Calculated properties

| Formula | Symmetry | Theory | Volume-normalised absorption cross-section of a small spherical particle in water over 400–700 nm [μm²/μm³] | Volume-normalised absorption cross-section of a small spherical particle in water over 700–1350 nm [μm²/μm³] |
|---|---|---|---|---|
| La$_2$NiIn$_8$ | P4/mmm | r²SCAN | 15 | 4.0 |